First-principles data

DFT-r2SCAN predicts that tetragonal (P42/nmc) ZrO2 with Y on 12.5% of the cation sites, Si on 6.25% of the cation sites and compensating vacancies on 3.12% of the O sites (stress-free, one quasi-random Zr26Y4Si2O62 cell) (remark: the same calculation in r2SCAN+rVV10 missed its lab check; the tetragonal cell is distorted, and is tetragonal only on average; the atoms moved further after the cell was relaxed, which leaves some stress) has a mean static permittivity (at fixed strain) of 29.5, a lowest principal static permittivity (at fixed strain) of 26.4, a middle principal static permittivity (at fixed strain) of 28.7 and a highest principal static permittivity (at fixed strain) of 33.5.

DFT-PBEsol predicts that a single Cu adatom at a B step (with a triangular microfacet) of Pd(111) (remark: the same calculation in r2SCAN+rVV10 missed its lab check on barriers; the program warned about an electronic state) has a hopping barrier on the upper terrace of 0.116 eV, a hopping barrier along the step's foot of 0.368 eV, a barrier for descending the step by a hop, from its upper edge of 0.624 eV, a Ehrlich-Schwoebel barrier by a hop (descent saddle less terrace saddle) of 0.550 eV, a barrier for descending the step by exchange, from its upper edge of 0.351 eV and a Ehrlich-Schwoebel barrier by exchange (descent saddle less terrace saddle) of 0.277 eV.